Simulation summary

DFT-r2SCAN predicts that Zr4AuC2 (Cmcm) has a reflectance at 450 nm of 39 %, a reflectance at 550 nm of 40 %, a reflectance at 633 nm of 44 % and a reflectance at 650 nm of 46 %.
DFT-r2SCAN gives WMo₁₅ (Cmmm, #65) a volume-specific absorption cross-section σ_abs/V of a small sphere in H₂O (400–700 nm) of 8.8 μm²/μm³ and a volume-specific absorption cross-section σ_abs/V of a small sphere in H₂O (700–1350 nm) of 4.7 μm²/μm³.